Simulation summary

rhombohedral Zr2Nb3Fe (R-3m, No. 166)
functional: BEEF-vdW
cell volume per atom: 19 Å3/atom

tetragonal TaIr2RuSi2 (I4mm, No. 107)
functional: r2SCAN+D3(BJ)
cell volume per atom: 14 Å3/atom

tetragonal Nb3Si2 (P4/mbm, No. 127)
functional: PET-OMAD-S (machine-learned potential)
cell volume per atom: 16 Å3/atom

orthorhombic Sc8C2BiPb3 (Amm2, No. 38)
functional: r2SCAN
cell volume per atom: 22 Å3/atom